Relaxed structures from a DFT study of Te on Sb's site at the Sb core of the 30° Shockley partial in AlSb (F-43m)

They can include metastable forms and reference structures, such as a clean host or a free molecule. Learned potentials proposed many of the starting structures, and made any amorphous part.

The defect in the dipole's cell (Al288Sb287Te, charge +1, net moment 0.6 μB), relaxed in r2SCAN:
576
Lattice="23.3494 -21.4254 1.0394 22.1577 21.4254 -0.9375 0 0 17.4789" pbc="T T T"
Sb 13.613 10.25 -0.404
Al 16.155 11.13 -0.266
Al 31.297 11.15 -0.326
Sb 18.729 6.684 -0.215
Sb 26.312 6.671 -0.179
Al 21.259 7.564 -0.179
Al 28.828 7.558 -0.236
Sb 21.232 10.24 -0.193
Sb 28.794 10.232 -0.24
Al 23.758 11.126 -0.187
Sb 16.184 13.813 -0.236
Al 18.723 14.697 -0.159
Al 26.285 14.696 -0.176
Al 18.796 4.01 -0.144
Al 26.388 3.998 -0.119
Sb 23.764 13.804 -0.147
Sb 18.794 17.375 -0.064
Sb 26.323 17.375 -0.09
Al 24.003 0.435 0.035
Al 16.516 0.451 0.041
Al 21.332 18.282 -0.037
Sb 14.037 -0.477 0.092
Al 14.121 -3.155 0.286
Al 29.272 -3.119 0.252
Sb 31.913 -7.561 0.419
Sb 34.464 -3.912 0.415
Al 11.671 -6.795 0.509
Al 34.445 -6.616 0.522
Sb 11.663 -4.147 0.517
Sb 9.137 -7.616 0.65
Al 6.677 -3.141 0.794
Al 37.023 -3.07 0.909
Sb 6.843 -0.455 0.971
Al 4.35 0.468 1.052
Sb 44.898 -0.463 1.17
Al 42.399 0.449 1.237
Sb 4.622 3.136 1.32
Sb 37.196 -0.411 1.377
Al 7.185 4.007 1.39
Sb 7.244 6.688 1.488
Al 37.58 4.078 1.617
Sb 37.623 6.739 1.66
Al 9.794 7.547 1.694
Sb 12.422 3.078 1.821
Sb 35.074 3.253 1.813
Al 32.588 7.62 1.807
Sb 32.569 10.281 1.833
Al 12.345 11.171 1.757
Al 14.958 4 1.947
Sb 14.907 6.679 1.864
Sb 30.096 6.679 1.94
Sb 17.429 10.245 1.932
Al 30.161 4.003 2.006
Sb 22.525 6.671 2.014
Al 17.445 7.566 1.956
Al 25.046 7.554 2.006
Sb 25.011 10.228 1.995
Al 19.963 11.129 1.989
Al 27.529 11.109 1.954
Sb 19.98 13.808 2.029
Sb 27.517 13.78 1.994
Al 22.509 14.699 2.047
Sb 32.743 -0.456 2.119
Sb 20.074 3.115 2.063
Sb 27.655 3.107 2.07
Al 22.597 3.998 2.078
Sb 22.566 17.377 2.142
Al 25.091 18.286 2.119
Sb 25.304 -0.458 2.215
Al 12.743 0.447 2.233
Al 20.23 0.445 2.228
Al 27.815 0.434 2.179
Sb 17.72 -0.451 2.269
Sb 20.403 -18.297 2.396
Al 22.923 -17.389 2.357
Sb 22.995 -14.714 2.442
Al 22.993 -6.687 2.445
Sb 22.93 -4.014 2.369
Al 17.871 -3.123 2.393
Al 25.453 -3.129 2.377
Al 17.975 -13.805 2.507
Al 25.523 -13.821 2.451
Sb 17.98 -11.134 2.533
Sb 25.549 -11.144 2.481
Al 28.082 -10.26 2.528
Al 20.497 -10.247 2.483
Sb 20.473 -7.574 2.461
Sb 28.074 -7.582 2.497
Al 15.419 -6.702 2.542
Sb 15.368 -4.027 2.481
Sb 30.566 -4.013 2.478
Al 33.091 -3.08 2.532
Al 30.607 -6.69 2.579
Al 35.055 0.715 2.626
Sb 33.168 -11.181 2.685
Al 12.935 -10.282 2.668
Sb 12.918 -7.617 2.697
Sb 35.716 -7.557 2.738
Al 10.385 -3.296 2.717
Sb 10.418 -0.668 2.727
Al 7.87 -6.767 2.857
Sb 7.873 -4.108 2.939
Al 38.265 -6.703 2.978
Sb 38.325 -4.023 3.071
Al 40.886 -3.146 3.167
Sb 3.103 -0.455 3.226
Al 8.107 0.489 3.198
Al 0.604 0.459 3.291
Sb 41.152 -0.476 3.402
Al 38.653 0.398 3.514
Sb 8.476 3.121 3.59
Sb 38.804 3.098 3.754
Al 11.066 3.915 3.944
Sb 11.072 6.619 3.913
Al 36.368 7.612 3.861
Al 33.871 4.177 4.007
Sb 33.831 6.816 3.999
Al 13.607 7.553 4.025
Sb 13.612 10.249 3.968
Al 31.308 11.128 4.043
Al 28.832 7.562 4.13
Sb 28.796 10.233 4.129
Al 16.151 11.135 4.106
Sb 16.174 13.821 4.138
Sb 16.254 3.109 4.17
Sb 31.428 3.104 4.178
Al 18.788 4 4.229
Al 26.387 3.995 4.248
Sb 18.722 6.675 4.155
Sb 26.318 6.669 4.188
Al 21.253 7.559 4.192
Sb 21.229 10.235 4.176
Al 23.754 11.122 4.184
Sb 23.762 13.8 4.223
Al 18.714 14.699 4.215
Al 26.282 14.691 4.194
Al 31.523 0.408 4.329
Sb 23.874 3.107 4.271
Sb 18.774 17.377 4.318
Sb 26.327 17.371 4.281
Al 21.31 18.282 4.337
Sb 21.532 -0.453 4.403
Sb 29.023 -0.462 4.409
Al 16.425 0.444 4.436
Al 24.038 0.436 4.389
Sb 24.168 -18.289 4.537
Al 26.706 -17.384 4.549
Al 21.66 -3.125 4.543
Sb 13.9 -0.472 4.524
Al 19.146 -17.399 4.595
Sb 26.784 -14.708 4.638
Al 21.734 -13.821 4.634
Sb 24.261 -7.579 4.639
Al 19.21 -6.691 4.647
Sb 19.149 -4.018 4.573
Sb 26.732 -4.023 4.584
Al 29.259 -3.125 4.628
Sb 19.217 -14.72 4.675
Al 29.325 -13.826 4.705
Sb 21.753 -11.144 4.665
Sb 29.361 -11.142 4.725
Al 16.721 -10.255 4.727
Al 24.278 -10.254 4.662
Sb 16.698 -7.585 4.711
Al 26.791 -6.697 4.668
Al 14.1 -3.144 4.665
Sb 14.214 -11.157 4.823
Al 31.902 -10.253 4.845
Sb 31.917 -7.558 4.787
Sb 34.483 -3.909 4.78
Al 11.644 -6.749 4.899
Al 34.451 -6.615 4.888
Sb 11.62 -4.074 4.931
Sb 9.133 -7.633 5.021
Al 6.688 -3.159 5.16
Al 35.112 0.714 5.241
Al 37.064 -3.103 5.259
Sb 6.858 -0.474 5.341
Al 4.368 0.469 5.42
Sb 44.831 -0.459 5.557
Al 42.329 0.45 5.64
Sb 37.429 -0.477 5.723
Sb 4.622 3.139 5.69
Al 7.178 4.026 5.766
Sb 7.241 6.702 5.861
Al 37.605 4.08 5.953
Sb 37.631 6.74 6.027
Sb 35.116 3.23 6.138
Al 9.793 7.553 6.061
Al 12.344 11.174 6.127
Sb 12.395 3.042 6.205
Sb 14.897 6.662 6.236
Al 32.582 7.622 6.213
Sb 32.568 10.278 6.22
Al 14.941 3.977 6.321
Al 30.151 4.005 6.344
Sb 30.089 6.679 6.31
Al 17.436 7.556 6.325
Sb 17.425 10.237 6.299
Al 27.53 11.106 6.325
Sb 20.083 3.115 6.429
Sb 27.646 3.105 6.439
Al 22.605 3.999 6.447
Sb 22.529 6.672 6.382
Al 25.05 7.553 6.372
Sb 25.011 10.226 6.364
Al 19.959 11.121 6.358
Sb 19.978 13.8 6.395
Sb 27.515 13.776 6.366
Al 22.505 14.694 6.414
Sb 32.959 -0.396 6.475
Sb 22.559 17.372 6.504
Al 25.079 18.284 6.48
Sb 17.772 -0.459 6.585
Sb 25.273 -0.463 6.603
Al 20.269 0.446 6.569
Al 27.773 0.433 6.579
Al 22.908 -17.386 6.73
Sb 22.927 -4.017 6.743
Al 25.448 -3.132 6.75
Sb 20.385 -18.296 6.771
Sb 22.989 -14.711 6.813
Al 25.517 -13.813 6.822
Sb 20.472 -7.575 6.836
Al 22.992 -6.69 6.818
Sb 15.387 -4.044 6.829
Sb 30.59 -3.99 6.842
Al 17.886 -3.13 6.751
Al 12.659 0.414 6.756
Al 17.98 -13.803 6.873
Sb 17.982 -11.134 6.905
Sb 25.549 -11.137 6.85
Al 28.084 -10.252 6.9
Al 20.498 -10.248 6.854
Sb 28.084 -7.572 6.867
Al 15.433 -6.717 6.902
Al 30.619 -6.673 6.946
Al 33.122 -3.045 6.889
Al 12.944 -10.316 7.021
Sb 12.942 -7.661 7.025
Sb 33.167 -11.177 7.054
Sb 35.712 -7.554 7.111
Al 7.869 -6.773 7.226
Al 10.376 -3.294 7.192
Sb 7.863 -4.112 7.322
Al 38.258 -6.699 7.359
Sb 38.306 -4.016 7.469
Al 40.864 -3.134 7.55
Sb 3.081 -0.456 7.568
Al 0.596 0.464 7.637
Al 7.988 0.485 7.591
Sb 10.363 -0.67 7.782
Sb 41.058 -0.456 7.822
Al 38.55 0.473 7.971
Sb 8.457 3.115 7.96
Sb 38.784 3.148 8.139
Al 36.368 7.602 8.234
Al 11.054 3.927 8.312
Sb 11.064 6.626 8.282
Sb 13.611 10.25 8.336
Al 33.869 4.052 8.353
Sb 33.856 6.722 8.361
Al 13.604 7.555 8.393
Al 31.296 11.135 8.414
Sb 16.277 3.113 8.533
Sb 31.392 3.13 8.538
Sb 18.73 6.684 8.523
Al 28.827 7.552 8.504
Sb 21.229 10.238 8.546
Sb 28.792 10.224 8.5
Al 16.153 11.129 8.474
Sb 16.181 13.812 8.504
Al 31.606 0.468 8.618
Sb 23.874 3.106 8.645
Al 18.802 4.011 8.594
Al 26.388 3.996 8.621
Sb 26.311 6.668 8.56
Al 21.26 7.563 8.56
Al 23.755 11.122 8.553
Sb 23.755 13.798 8.593
Al 18.719 14.696 8.581
Al 26.273 14.687 8.562
Sb 26.298 17.364 8.648
Sb 29.097 -0.453 8.745
Sb 18.786 17.374 8.677
Al 21.321 18.281 8.705
Sb 14.117 -0.494 8.828
Sb 21.503 -0.453 8.787
Al 24.011 0.434 8.773
Al 16.573 0.456 8.768
Sb 24.165 -18.286 8.903
Al 26.7 -17.378 8.915
Sb 19.142 -4.018 8.948
Al 21.654 -3.125 8.916
Al 19.143 -17.391 8.974
Sb 19.214 -14.714 9.049
Sb 26.781 -14.704 9.006
Al 21.733 -13.818 9.007
Sb 21.756 -11.142 9.036
Al 24.28 -10.251 9.033
Sb 24.267 -7.575 9.009
Al 19.204 -6.692 9.02
Al 26.796 -6.691 9.037
Sb 26.742 -4.015 8.952
Al 14.144 -3.174 9.024
Al 29.271 -3.119 8.991
Al 29.322 -13.824 9.079
Sb 29.359 -11.141 9.098
Al 16.714 -10.261 9.1
Sb 16.691 -7.589 9.087
Sb 14.202 -11.157 9.205
Al 31.9 -10.253 9.215
Sb 31.912 -7.558 9.159
Al 11.688 -6.875 9.242
Sb 11.716 -4.245 9.245
Sb 34.465 -3.91 9.155
Al 34.445 -6.614 9.262
Sb 9.138 -7.636 9.386
Al 6.643 -3.152 9.519
Al 37.024 -3.069 9.649
Sb 6.691 -0.461 9.703
Al 4.243 0.49 9.8
Sb 44.876 -0.463 9.92
Al 42.383 0.45 9.983
Sb 37.2 -0.41 10.117
Sb 4.605 3.147 10.062
Al 7.175 4.014 10.138
Sb 7.237 6.694 10.236
Al 37.58 4.077 10.36
Sb 37.624 6.738 10.407
Al 9.789 7.551 10.433
Sb 12.443 3.078 10.547
Al 32.588 7.616 10.549
Al 12.344 11.172 10.497
Sb 35.075 3.252 10.554
Sb 14.913 6.684 10.6
Sb 32.57 10.276 10.575
Sb 10.437 -0.671 10.723
Al 14.972 4.007 10.681
Al 30.161 4.001 10.747
Sb 30.095 6.677 10.681
Al 17.449 7.57 10.694
Al 25.049 7.557 10.745
Sb 17.43 10.248 10.671
Sb 25.015 10.231 10.734
Al 19.964 11.13 10.729
Al 27.533 11.113 10.692
Sb 27.524 13.785 10.728
Sb 20.08 3.116 10.801
Sb 27.654 3.106 10.81
Al 22.602 4.001 10.817
Sb 22.528 6.674 10.753
Sb 19.978 13.808 10.769
Al 22.506 14.697 10.788
Sb 32.744 -0.456 10.859
Al 12.824 0.449 10.936
Al 27.814 0.434 10.921
Sb 22.558 17.375 10.882
Al 25.079 18.283 10.857
Sb 17.753 -0.453 11.001
Sb 25.302 -0.458 10.958
Al 20.254 0.448 10.968
Sb 20.395 -18.296 11.138
Al 22.913 -17.385 11.1
Sb 22.931 -4.014 11.112
Al 17.888 -3.126 11.131
Al 25.453 -3.129 11.118
Sb 22.99 -14.71 11.184
Al 17.975 -13.805 11.249
Al 25.518 -13.817 11.195
Sb 25.547 -11.141 11.223
Al 20.497 -10.248 11.224
Sb 20.474 -7.575 11.205
Sb 28.073 -7.579 11.239
Al 22.994 -6.688 11.187
Sb 15.391 -4.042 11.216
Sb 30.565 -4.012 11.218
Sb 17.981 -11.135 11.276
Al 28.08 -10.256 11.272
Al 15.43 -6.716 11.28
Al 30.607 -6.688 11.319
Al 10.401 -3.284 11.347
Al 33.091 -3.079 11.272
Sb 33.166 -11.178 11.425
Al 12.941 -10.301 11.415
Sb 12.933 -7.641 11.444
Al 35.057 0.714 11.366
Sb 35.716 -7.556 11.478
Al 7.877 -6.758 11.584
Sb 7.889 -4.093 11.65
Al 38.264 -6.703 11.718
Sb 38.324 -4.022 11.812
Al 8.168 0.453 11.758
Al 40.885 -3.146 11.91
Sb 3.065 -0.459 11.984
Al 0.576 0.462 12.046
Sb 41.15 -0.476 12.152
Al 38.652 0.397 12.26
Sb 8.503 3.082 12.302
Sb 38.803 3.097 12.497
Sb 11.076 6.621 12.646
Al 36.367 7.615 12.609
Al 11.079 3.919 12.662
Al 33.871 4.178 12.748
Sb 33.831 6.817 12.742
Sb 13.613 10.25 12.707
Al 13.611 7.555 12.761
Al 16.152 11.137 12.845
Al 31.311 11.14 12.78
Sb 16.264 3.116 12.905
Sb 31.428 3.105 12.919
Sb 18.728 6.68 12.894
Sb 26.32 6.673 12.928
Al 21.258 7.563 12.931
Al 28.834 7.568 12.87
Sb 21.233 10.239 12.915
Sb 28.799 10.241 12.868
Al 23.759 11.127 12.923
Sb 16.175 13.822 12.878
Al 26.291 14.696 12.929
Sb 23.875 3.11 13.013
Al 18.797 4.006 12.967
Al 26.388 3.998 12.988
Sb 23.769 13.805 12.961
Al 18.715 14.699 12.957
Sb 26.339 17.376 13.009
Sb 29.022 -0.462 13.15
Al 24.037 0.438 13.134
Al 31.523 0.408 13.069
Sb 18.776 17.378 13.061
Al 21.313 18.282 13.082
Sb 13.942 -0.481 13.201
Sb 21.53 -0.451 13.154
Al 16.451 0.453 13.151
Sb 24.162 -18.287 13.278
Al 19.144 -17.398 13.339
Al 26.699 -17.38 13.293
Sb 19.15 -4.016 13.32
Sb 26.732 -4.021 13.326
Al 21.661 -3.123 13.287
Sb 19.216 -14.719 13.418
Sb 26.78 -14.705 13.381
Al 21.733 -13.82 13.378
Sb 21.753 -11.143 13.407
Al 24.277 -10.253 13.405
Sb 24.261 -7.578 13.381
Al 19.21 -6.689 13.391
Al 26.79 -6.695 13.41
Al 14.117 -3.152 13.387
Al 29.258 -3.124 13.369
Al 29.322 -13.825 13.451
Sb 29.361 -11.142 13.468
Al 16.721 -10.254 13.471
Sb 16.698 -7.584 13.458
Sb 31.917 -7.558 13.528
Sb 34.483 -3.909 13.52
Sb 14.214 -11.153 13.579
Al 31.901 -10.252 13.585
Al 11.641 -6.717 13.609
Al 34.451 -6.615 13.628
Sb 11.615 -4.027 13.593
Sb 9.137 -7.617 13.754
Al 6.701 -3.15 13.872
Al 37.063 -3.104 14
Sb 6.941 -0.467 13.982
Al 35.112 0.714 13.982
Al 4.425 0.461 14.119
Sb 44.833 -0.461 14.318
Al 42.33 0.449 14.391
Sb 4.638 3.131 14.419
Sb 37.426 -0.478 14.467
Al 7.201 3.996 14.485
Sb 7.251 6.68 14.593
Al 37.604 4.081 14.696
Sb 37.632 6.741 14.771
Al 9.797 7.548 14.797
Sb 12.406 3.063 14.931
Sb 35.116 3.23 14.879
Al 12.345 11.173 14.866
Sb 14.902 6.668 14.974
Sb 30.09 6.685 15.05
Al 32.582 7.632 14.952
Sb 17.429 10.241 15.038
Sb 32.567 10.29 14.96
Al 14.956 3.986 15.059
Al 30.151 4.009 15.084
Sb 22.531 6.675 15.122
Al 17.441 7.561 15.064
Al 25.053 7.559 15.112
Sb 25.018 10.234 15.103
Al 19.964 11.125 15.097
Al 27.537 11.12 15.064
Sb 19.986 13.804 15.134
Sb 27.529 13.794 15.103
Sb 32.959 -0.396 15.215
Sb 20.082 3.117 15.171
Sb 27.647 3.108 15.18
Al 22.604 4.001 15.187
Al 22.514 14.698 15.153
Sb 22.578 17.377 15.243
Al 25.105 18.287 15.216
Sb 17.745 -0.451 15.335
Sb 25.272 -0.461 15.347
Al 20.251 0.448 15.315
Al 27.773 0.435 15.32
Al 12.733 0.442 15.386
Sb 20.387 -18.297 15.513
Al 22.91 -17.388 15.474
Sb 22.926 -4.015 15.487
Al 17.877 -3.123 15.492
Al 25.447 -3.13 15.492
Sb 22.989 -14.712 15.556
Al 17.98 -13.801 15.615
Al 25.517 -13.814 15.566
Sb 17.981 -11.132 15.649
Sb 25.55 -11.138 15.592
Al 28.084 -10.251 15.641
Al 20.497 -10.246 15.597
Sb 20.471 -7.573 15.579
Sb 28.084 -7.571 15.607
Al 15.424 -6.706 15.643
Al 22.991 -6.688 15.56
Sb 15.374 -4.032 15.574
Sb 30.591 -3.99 15.582
Al 33.122 -3.046 15.629
Al 30.619 -6.673 15.687
Sb 33.169 -11.181 15.792
Al 12.933 -10.276 15.762
Sb 12.918 -7.61 15.765
Sb 35.712 -7.555 15.851
Al 10.389 -3.267 15.855
Al 7.883 -6.746 15.962
Sb 7.876 -4.075 16.048
Al 38.258 -6.699 16.099
Sb 38.307 -4.017 16.209
Al 40.865 -3.135 16.291
Te 10.455 -0.64 16.254
Sb 3.156 -0.455 16.296
Al 8.059 0.47 16.255
Al 0.649 0.458 16.376
Sb 41.056 -0.458 16.567
Al 38.549 0.472 16.713
Sb 8.486 3.097 16.687
Sb 38.786 3.146 16.879
Sb 11.069 6.625 17.018
Al 36.364 7.615 16.971
Al 11.069 3.925 17.054
Al 33.869 4.056 17.091
Sb 33.855 6.727 17.098
Al 13.607 7.555 17.133
Sb 16.269 3.113 17.278
Sb 31.393 3.132 17.277
Al 31.607 0.47 17.357
Sb 23.872 3.108 17.385
Sb 21.491 -0.451 17.53
Sb 29.099 -0.452 17.484
Sb 24.18 -18.29 17.639
Al 19.145 -17.392 17.714
Al 26.718 -17.389 17.65
Sb 26.789 -14.712 17.743
Al 21.734 -13.819 17.748
Sb 24.268 -7.576 17.749
Sb 19.132 -4.012 17.689
Sb 26.743 -4.015 17.692
Al 21.647 -3.123 17.657
Sb 19.215 -14.715 17.789
Al 29.33 -13.833 17.81
Sb 21.757 -11.142 17.776
Sb 29.363 -11.149 17.833
Al 16.71 -10.253 17.839
Al 24.281 -10.251 17.774
Sb 16.682 -7.58 17.828
Al 19.197 -6.687 17.76
Al 26.796 -6.69 17.776
Sb 14.195 -11.141 17.938
Al 31.901 -10.257 17.953
